First-principles data

Crystal & Symmetry & Theory & Remark & Formation energy referenced to the F-43m phases of Sc$_5$CuS$_8$ and Sc$_5$CuSe$_8$ [meV/atom] \\
\hline
monoclinic Sc$_5$CuSe$_5$S$_3$ & No. 8 & LDA & doubtful: it includes the strain energy of another functional's geometry & 0.040 \\
rhombohedral Sc$_5$CuSe$_2$S$_6$ & No. 160 & B1WC & doubtful: it includes the strain energy of another functional's geometry & 3.205 \\